Q: What does r2SCAN give for CaCu2In9 (space group I41/amd)?
A: The resistivity times mean free path along worst axis is 27.3 ×10⁻¹⁶ Ω m².

Task: estimate the r2SCAN result for Sr$_2$Rh$_3$Ga$_5$ (space group Ibam, no. 72).
Answer: resistivity times mean free path along worst axis 26.9 ×10⁻¹⁶ Ω m²

Task: estimate the r2SCAN result for SrAgAu2Ge (space group Imm2).
Answer: resistivity times mean free path along worst axis 17.1 ×10⁻¹⁶ Ω m²

Task: estimate the r2SCAN result for Ca$_2$LaAg$_4$ (space group Immm, no. 71).
Answer: resistivity times mean free path along worst axis 23.3 ×10⁻¹⁶ Ω m²

Q: What does r2SCAN+rVV10 give for Ti$_5$S$_8$ (space group Cm, no. 8)?
A: The resistivity times mean free path along worst axis is 647 ×10⁻¹⁶ Ω m².

Task: estimate the r2SCAN result for YMn3B2 (space group P6/mmm).
Answer: resistivity times mean free path along worst axis 21.5 ×10⁻¹⁶ Ω m² and spin polarisation of current 36 %

Task: estimate the r2SCAN result for Sr$_2$Ga$_7$Sn (space group P$\bar{4}$m2, no. 115).
Answer: resistivity times mean free path along worst axis 68.6 ×10⁻¹⁶ Ω m²

Task: estimate the r2SCAN+rVV10 result for Sb$_{16}$Te$_3$ (space group R$\bar{3}$m, no. 166).
Answer: resistivity times mean free path along worst axis 236 ×10⁻¹⁶ Ω m²

Task: estimate the r2SCAN result for Zr3NiPt2ZnIn2 (space group Amm2).
Answer: resistivity times mean free path along worst axis 155 ×10⁻¹⁶ Ω m²

Task: estimate the r2SCAN result for SrYPd$_2$Ga$_2$ (space group P$\bar{3}$m1, no. 164).
Answer: resistivity times mean free path along worst axis 26.8 ×10⁻¹⁶ Ω m²

Q: What does r2SCAN give for LaAu3In7 (space group R-3c)?
A: The resistivity times mean free path along worst axis is 65.8 ×10⁻¹⁶ Ω m².

Q: What does r2SCAN give for TiNbAl$_2$ (space group P4/mmm, no. 123)?
A: The resistivity times mean free path along worst axis is 11.2 ×10⁻¹⁶ Ω m².

Task: estimate the r2SCAN result for CuAu$_3$Ga$_2$ (space group Pmmn, no. 59).
Answer: resistivity times mean free path along worst axis 12.6 ×10⁻¹⁶ Ω m²

Q: What does r2SCAN give for Y2Sc2O (space group P4/mmm)?
A: The resistivity times mean free path along worst axis is 15.2 ×10⁻¹⁶ Ω m².

Task: estimate the r2SCAN result for Sc$_4$AgInGa$_2$ (space group R$\bar{3}$m, no. 166).
Answer: resistivity times mean free path along worst axis 23.2 ×10⁻¹⁶ Ω m²

Task: estimate the r2SCAN result for YRh$_2$Al$_9$ (space group I4$_1$/amd, no. 141).
Answer: resistivity times mean free path along worst axis 43.0 ×10⁻¹⁶ Ω m²

Task: estimate the r2SCAN result for PdSb$_2$ (space group Pnnm, no. 58).
Answer: resistivity times mean free path along worst axis 20.4 ×10⁻¹⁶ Ω m²

Q: What does r2SCAN give for BaLaGe2 (space group Cmcm)?
A: The resistivity times mean free path along worst axis is 86.8 ×10⁻¹⁶ Ω m².

Task: estimate the r2SCAN result for Hf$_2$Zr$_3$Zn (space group P4/mmm, no. 123).
Answer: resistivity times mean free path along worst axis 16.8 ×10⁻¹⁶ Ω m²

Q: What does r2SCAN give for Mn$_2$Pd$_3$Al (space group P2/m, no. 10)?
A: The resistivity times mean free path along worst axis is 27.7 ×10⁻¹⁶ Ω m².

Q: What does r2SCAN give for HfCrB$_4$ (space group Cmmm, no. 65)?
A: The resistivity times mean free path along worst axis is 26.1 ×10⁻¹⁶ Ω m².

Q: What does r2SCAN give for Ca$_3$Pd$_4$Bi$_2$As$_2$ (space group P$\bar{3}$m1, no. 164)?
A: The resistivity times mean free path along worst axis is 303 ×10⁻¹⁶ Ω m².

Task: estimate the r2SCAN result for MgRhIrO$_6$ (space group P$\bar{3}$1c, no. 163).
Answer: resistivity times mean free path along worst axis 22.8 ×10⁻¹⁶ Ω m² and spin polarisation of current 4 %

Task: estimate the r2SCAN result for Ti2NbZn6 (space group P6/mmm).
Answer: resistivity times mean free path along worst axis 35.3 ×10⁻¹⁶ Ω m²